When Mn8Ge (space group I4/mmm, #139) is calculated with PBEsol (remark: without LO-TO splitting), the highest-frequency Γ mode without LO–TO splitting is 328 1/cm.
When Bi6Ag2AuPd (space group P2, #3) is calculated with MACE-MPA-0 (machine-learned potential) (remark: without LO-TO splitting), the highest-frequency Γ mode without LO–TO splitting is 118 1/cm.
We ran PET-OMat-S (machine-learned potential) on Pd2Co7 (space group P-62m, #189) (remark: without LO-TO splitting) and found that its highest-frequency Γ mode without LO–TO splitting is 293 1/cm.
When Zn3Cd3S4Se2 (space group C2/m, #12) is calculated with MACE-MPA-0+D3(BJ) (machine-learned potential) (remark: without LO-TO splitting), the highest-frequency Γ mode without LO–TO splitting is 264 1/cm.